First-principles data

## AuGa (Pnma), (110) surface, 4.7 Å film
DFT (r2SCAN) results
workfunction: 4.53 eV